Simulation summary

Calculations on BaZrSb₂O₈ [P-3m1] with DFT-PBEsol yield a ΔHf of -2.1 eV per atom.
Calculations on Co4Ni2AlIn5 [I4/mmm] with AM05 (remark: doubtful: it includes the strain energy of another functional's geometry) yield a ΔHf of -0.1 eV per atom.